Simulation summary

Compound  Symmetry  System  Functional  Remark  Highest Γ-point phonon frequency [cm^-1]
tetragonal Rb₂PdF₅  P4/mmm  -  DFT-HSE06  without LO-TO splitting  541
monoclinic In₂Ga₅N₄As₃  Cm  -  DFT-PBEsol  without LO-TO splitting  601
trigonal MgZnInSn  P3m1  -  PET-MAD-S 1.6 (machine-learned potential)  without LO-TO splitting  212
rhombohedral Rb₄KH₅  R3̄m  -  BEEF-vdW  without LO-TO splitting  726
monoclinic YVCu₂Te₄  P2/m  -  PET-OMat-S (machine-learned potential)  without LO-TO splitting  189
tetragonal BaAu₂GaGe  I4̄m2  (110) plane strained biaxially by -2.25%, remaining dimensions unchanged  DFT-HSE06  without LO-TO splitting  183
trigonal NbMoSi₂C₄  P3m1  at 4 GPa  DFT-HSE06  without LO-TO splitting  799
tetragonal Na₃Hg₂In₃Te₈  P4̄  -  DFT-PBEsol  without LO-TO splitting  180